Formula & Case & Theory & Remark & Result \\
\hline
Nb at the bcc Mo Σ9 (221)[1-10] symmetric tilt GB & substituting for Mo 1.1 Å from the boundary plane, one solute atom per 0.89 nm² & r²SCAN & this method missed its lab check & segregation energy from a substitutional site in bulk Mo (negative if bound) -0.12 eV \\
ruthenium at the coincidence-lattice interface of molybdenum (110) with the oxygen-terminated (0001) face of α-quartz SiO2 & one solute atom per 1.19 nm², matched at 17:6 surface cells, rotated by 4.7°, SiO2 strained by -0.9% and -4.3% & r²SCAN & not checked against measurements; an idealized interface, with no sites tried inside the SiO2; the partner has distorted & segregation energy from a substitutional site in bulk Mo (negative if bound) (most stable site) -0.80 eV \\
Mg at the Mo(110)/TiN(111) coincidence interface with Ti-terminated TiN & one solute atom per 0.98 nm², matched at 14:13 surface cells, rotated by 0.8°, TiN strained by 0.2% and -2.7% & GGA-PBEsol & not checked against measurements; an idealized interface, with no sites tried inside the TiN & segregation energy from a substitutional site in bulk Mo (negative if bound) (most stable site) -0.01 eV \\